Bi2SeO6 (Cmce)
functional: HSE06
calculated direct band gap: 1.897 eV
median optical transition energy: 7.661 eV

CuGaSnSe₄ (Imma, orthorhombic)
functional: HSE06
calculated direct band gap: 0.964 eV

Na₃Mn₂BiO₆ (C2/m, monoclinic)
functional: r2SCAN-L
calculated direct band gap: 1.390 eV

Zr2N2O (I4/mmm), +3% biaxial strain in the (100) plane
functional: HSE06
calculated direct band gap: 2.969 eV

Sr₃GeS (Pm3̄m, cubic)
functional: CAM-B3LYP
calculated direct band gap: 2.059 eV

Au₂Al₂SeTe₃ (C2, monoclinic)
functional: LDA
calculated direct band gap: 0.269 eV

hexagonal perovskite BaNiO₃, +2% biaxial strain in the (11-20) plane, other dimensions held
functional: r2SCAN
calculated direct band gap: 1.689 eV

Zn₂Hg₄SSe₅ (P3m1, trigonal)
functional: TPSSh
calculated direct band gap: 0.211 eV